{"formula": "BaHfGe2O7", "sg": "#5", "xc": "DFT-r2SCAN", "elastic constant (C44) [GPa]": 81.7, "elastic constant (C55) [GPa]": 76.7, "elastic constant (C66) [GPa]": 43.7, "elastic constant (C15) [GPa]": -1.6, "elastic constant (C25) [GPa]": 39.1, "elastic constant (C35) [GPa]": 20.3}
{"formula": "BaSrTa2O7", "sg": "Immm", "case": "holes", "xc": "HSE06+SOC", "Seebeck coefficient at 300 K (doping 1e+18 per cm³) [μV/K]": 655, "Seebeck coefficient at 300 K (doping 1e+19 per cm³) [μV/K]": 456, "Seebeck coefficient at 300 K (doping 1e+20 per cm³) [μV/K]": 258, "Seebeck coefficient at 300 K (doping 1e+21 per cm³) [μV/K]": 76}